[DD-r²SCANH] Pb2Sn2Se2STe in No. 8, under biaxial strain of +2% in the (001) plane: calculated band gap = 0.6 eV
[HSE06] LaCuGa6 in No. 123, same cell size and shape as LaAgGa6: density of states within about 0.2 eV of the Fermi energy = 0.186 states/eV per atom
[HSE06] Pt4Ni in No. 12 (remark: doubtful: the cell isn't fully relaxed): V/N = 15 Å³ per atom
[HSE06+D3(BJ)] cinnabar (HgS) in P3221, +1% biaxial strain in the (0001) plane: calculated band gap = 2.2 eV; vs measured: unstrained HgS (cinnabar (alpha), P3121): band gap = 2.1 eV (direct)